Compound; Space group; System; Functional; Remark; Result
alpha-Al2O3; -; carbon–oxygen defect pair (C_{Al}–O_{i}), charge state -1; r2SCAN; such values missed their lab check; "ΔEB(O 1s) w.r.t. perfect bulk (initial-state approx., 1 atom, 2.6 Å from defect center) -1.55 eV; ΔEB(O 1s) w.r.t. perfect bulk (initial-state approx., 1 atom, 2.9 Å from defect center) -0.26 eV; ΔEB(O 1s) w.r.t. perfect bulk (initial-state approx., 1 atom, 3.3 Å from defect center) -0.45 eV; ΔEB(O 1s) w.r.t. perfect bulk (initial-state approx., 1 atom, 4.2 Å from defect center) -0.94 eV; ΔEB(O 1s) w.r.t. perfect bulk (initial-state approx., 1 atom, 4.6 Å from defect center) -1.16 eV"
alpha-quartz SiO2; #154; aluminum–sulfur defect pair (Al_{Si}–S_{O}), charge state +1; r2SCAN; such values missed their lab check; "initial-state ΔEB(O 1s), defective minus perfect crystal, for a single atom 4.1 Å from the defect centre (highest signed value of 3 site types there) 1.29 eV; ΔEB(Si 2p) w.r.t. perfect bulk (initial-state approx., 1 atom, 4.3 Å from defect center) 1.46 eV; ΔEB(O 1s) w.r.t. perfect bulk (initial-state approx., 1 atom, 4.4 Å from defect center) 0.62 eV; ΔEB(Si 2p) w.r.t. perfect bulk (initial-state approx., 1 atom, 4.4 Å from defect center) 1.45 eV; ΔEB(O 1s) w.r.t. perfect bulk (initial-state approx., 1 atom, 5.8 Å from defect center) 1.13 eV"